First-principles data

Calculations on tetragonal (P42/nmc) Hf0.25Zr0.75O2 with Y on 12.5% of the cation sites and compensating vacancies on 3.12% of the O sites (stress-free, one quasi-random Zr21Hf7Y4O62 cell) with DFT-LDA (remark: the same calculation in r2SCAN+rVV10 missed its lab check; a more distorted form of the stress-free polar phase is lower) yield an energy above the polar orthorhombic phase (Pca2_1) of -62.2 meV per formula unit.
Calculations on P21/c HfO<sub>2</sub> with 9.38% of the cations replaced by Ga and 9.38% by V (cell and ions relaxed to zero stress, single Hf<sub>26</sub>Ga<sub>3</sub>V<sub>3</sub>O<sub>64</sub> SQS cell) with HSE06 on r2SCAN+rVV10 geometries (remark: not checked against measurements) yield an energy above the polar orthorhombic phase (Pca2_1) of -61.5 meV per formula unit.
With r2SCAN+rVV10, we obtain for monoclinic HfO<sub>2</sub>, space group P21/c, doped with potassium (6.25% of cation sites) and containing 4.69% compensating oxygen vacancies (cell and ions relaxed to zero stress, single Hf<sub>30</sub>K<sub>2</sub>O<sub>61</sub> SQS cell) (remark: not checked against measurements; the polar phase is strongly distorted) an energy above the polar orthorhombic phase (Pca2_1) of -34.2 meV per formula unit.
With r2SCAN meta-GGA, we obtain for monoclinic HfO<sub>2</sub>, space group P21/c, doped with silver (6.25% of cation sites) and containing 4.69% compensating oxygen vacancies (cell and ions relaxed to zero stress, single Hf<sub>30</sub>Ag<sub>2</sub>O<sub>61</sub> SQS cell) (remark: not checked against measurements) an energy above the polar orthorhombic phase (Pca2_1) of -52.9 meV per formula unit.
Calculations on non-polar orthorhombic (Pbcn) HfO2 with Sc on 9.38% of the cation sites and P on 9.38% of the cation sites (stress-free, one quasi-random Hf26Sc3P3O64 cell) with r2SCAN+rVV10 (remark: not checked against measurements) yield an energy above the polar orthorhombic phase (Pca2_1) of 64.7 meV per formula unit.
With r2SCAN meta-GGA, we obtain for monoclinic (P21/c) Hf0.5Zr0.5O2 with Ta on 12.5% of the cation sites and N on 6.25% of the anion sites (stress-free, one quasi-random Hf14Zr14Ta4O60N4 cell) (remark: not checked against measurements) an energy above the polar orthorhombic phase (Pca2_1) of -68.0 meV per formula unit.
Calculations on Ag:Hf<sub>0.5</sub>Zr<sub>0.5</sub>O<sub>2</sub> in the antipolar Pbca phase, 6.25 cation% Ag, with compensating V_O on 4.69% of O sites (cell and ions relaxed to zero stress, single Hf<sub>15</sub>Zr<sub>15</sub>Ag<sub>2</sub>O<sub>61</sub> SQS cell) with r2SCAN meta-GGA (remark: not checked against measurements) yield an energy above the polar orthorhombic phase (Pca2_1) of -9.7 meV per formula unit.
Calculations on tetragonal (P42/nmc) Hf0.75Zr0.25O2 with uncompensated vacancies on 6.25% of the O sites (stress-free, one quasi-random Hf24Zr8O60 cell) with DFT-LDA (remark: the same calculation in r2SCAN+rVV10 missed its lab check) yield an energy above the polar orthorhombic phase (Pca2_1) of 40.1 meV per formula unit.